Calculations on brittle cleavage parallel to the (10-10) crystallographic plane of SiO2 (P3121) (α-quartz structure, a corrugated cut whose sides interlock by 1.15 Å, with O outermost on both sides, reconstructed in a cell of 7.31 × 7.31 Å at 96°) with r²SCAN (remark: not checked against measurements; the slab may have begun to change phase, so it may depend on the thickness; may depend on the slab's thickness) yield an ideal work of separation to form two relaxed surfaces in the most favorable configuration found with r2SCAN of 1.882 J m⁻².
Calculations on an S atom (bonded to H and C, and to Ti of the surface) of intact adsorbed EtSH on bare anatase TiO2(101) (coverage 0.86 per nm²) with r²SCAN on r²SCAN+rVV10 geometries yield a ground-state q_Bader(S) of -0.06 e, a S Bader charge (core-hole state, incl. hole charge) of -0.08 e and a screening electrons gained by the adsorbate with the core hole (Bader count, which overstates charge transfer) of 0.18.
With r²SCAN ΔSCF, we obtain for a complex of an interstitial N atom and Nb replacing Hf in monoclinic HfO2 (P21/c) (charge 0, on the O site with 3 Hf at 2.04 to 2.14 Å, atom: Nb with 7 O at 1.98 to 2.31 Å and 1 N at 2.02 Å, part of the defect) (remark: such values missed their lab check, which had only other elements) a Nb 3d core-level binding energy shift relative to substitutional Nb on the Hf site in charge state +1 of -0.86 eV, a Nb 3d initial-state CLS vs. Nb_Hf (q = +1) of -0.72 eV and a final-state screening term in ΔEB(Nb 3d) relative to Nb_Hf(q = +1) of -0.14 eV.
With PBEsol on HSE06 geometries, we obtain for Au replacing Mg in MgO (charge +1, spin 1, about Oh symmetry, nucleus: Mg with 6 O at 2.06 to 2.10 Å, 4.26 Å from the atom with the most spin, mean of 6 alike) a ²⁵Mg NQCC of 0.36 MHz and an integrated spin magnetization in the atom's Voronoi volume of 0.010 electrons.
Calculations on an O atom (bonded to 1 H at 0.98 Å and 1 Si at 1.64 Å with an angle of 112°; bonded to the added H; 1.5 Å into the amorphous SiO2 from the interface) at an O vacancy with added H (charge -1; 0.8 Å into the amorphous SiO2 from the interface) in a stack of SiO2 on 4H-SiC(11-20) with PBEsol ΔSCF on HSE06 geometries (remark: atoms' shifts narrowly missed their lab check; one small model of the interface; its carriers may lie in a trap of the stack's own; the passivant doesn't stay bonded at the defect) yield an O 1s core-level shift relative to the same atom in the defect-free structure of -1.37 eV, an O 1s core-level shift in the initial-state approximation, with respect to the same atom in the absence of the defect of -1.69 eV and a final-state relaxation contribution to the O 1s BE shift vs. the same atom with no defect of 0.32 eV.
With HSE, we obtain for O2 as a molecular interstitial in an amorphous oxide with cation composition Ga:Zn = 2:1 (mean over sites beside voids) (remark: a learned potential made the glass; not checked against measurements; it may sooner change its charge at most sites; a lower hop is often missed; one hop doesn't show how mobile it is) a lowest single-hop diffusion barrier for O2 (q = 0) of 1.55 eV.
With optB86b-vdW, we obtain for a parallel bilayer of WSi2N4 in AbBcBbA AbBcBbA stacking (P⊥ = 4 GPa, sites bottom → top, anions uppercase) (remark: not checked against measurements) an energy (enthalpy) relative to AbBcBbA BcCaCcB stacking of 139.61 meV per unit cell and an interlayer spacing d (between the facing atomic planes) of 3.137 Å.
Calculations on a complex of an interstitial H atom and Cl replacing C in 4H-SiC (P63mc) (cubic-like C lattice site (k), N↑ − N↓ = 1 at charge +1 and 0 at charge 0 (moments in μB), local-minimum but not lowest-energy structure at charge 0) with r²SCAN (remark: depends on the cell's size; from an extrapolated curve; such barriers missed their lab check, and real ones can be far lower) yield a classical hole-capture energy barrier from the crossing of the configuration-coordinate curves, initial charge 0 of 1.65 eV.
With PBEsol ΔSCF on HSE06 geometries, we obtain for a Ga atom (bonded to 3 N at 1.87 to 1.88 Å; 2.4 Å from the defect's centre; 3.3 Å into the Al0.25Ga0.75N from the interface at the Ga face (0001) of Al0.25Ga0.75N) at an N vacancy (charge +3; 4.0 Å into the Al0.25Ga0.75N from the interface at the Ga face (0001) of Al0.25Ga0.75N) in a stack of Al2O3/Al0.25Ga0.75N(0001) (remark: atoms' shifts narrowly missed their lab check; one small model of the interface; the glass has partly ordered) an EB(Ga 2p) − ⟨EB⟩(Ga 2p inside defect-free Al0.25Ga0.75N) of 1.85 eV, an initial-state contribution to the Ga 2p core-level shift relative to the mean line position inside defect-free Al0.25Ga0.75N of 2.08 eV and a screening part of ΔBE(Ga 2p) vs. avg. BE inside defect-free Al0.25Ga0.75N of -0.23 eV.
With binary-encounter-Bethe (BEB) theory on G0W0 levels//ωB97X-D3(BJ), we obtain for gaseous tBu (name: tert-butyl radical) (remark: not checked against measurements) an electron kinetic energy at the ionisation cross-section peak (E_peak) of 72 eV.
Calculations on the gas-phase protolysis Rh(hfac)(CO)2 + HN(CH3)2 → Rh(N(CH3)2)(CO)2 + Hhfac (Hhfac: hexafluoroacetylacetone (enol), hfac: hexafluoroacetylacetonate) with collision-limit rate theory on PBE0-D3(BJ)//ωB97X-D3(BJ) (remark: the same calculation in ωB97M-V missed its lab check on rates; no saddle was found, and the real rate may be far lower) yield a log10 k∞ at 100 °C (upper limit, k∞ in cm³ molecule⁻¹ s⁻¹) of -27.6, a log10 k∞ at 200 °C (upper limit, k∞ in cm³ molecule⁻¹ s⁻¹) of -23.4, a log10 k∞ at 300 °C (upper limit, k∞ in cm³ molecule⁻¹ s⁻¹) of -20.7 and a log10 k∞ at 400 °C (upper limit, k∞ in cm³ molecule⁻¹ s⁻¹) of -18.8.
Calculations on Br bound to a monovacancy in Cu (Fm-3m) (Br coordinated by 12 Cu, vacancy formation energy included, Br from HBr releasing H2) with r²SCAN (remark: not checked against measurements) yield an E_sol (no ZPE) of 2.74 eV and a zero-point-corrected energy of solution ΔE_sol of 2.73 eV.